Computed values

crystal	space group	case	functional	calculated smallest direct gap [eV]
tetragonal Na2Zn2O3	P4_32_12	(100) in-plane biaxial strain of -1%	HSE06@PBE	3.018